Calculated properties

We ran ωB97M-V/SMD//B3LYP-D4 with no outer waters on SiF(OH)4⁻ (aq) (trigonal-bipyramidal geometry, singlet state) and found that its Wiberg bond order from Si to F is 0.45, its lowest Wiberg bond order from Si to hydroxide is 0.58 and its highest Wiberg bond order from Si to hydroxide is 0.68.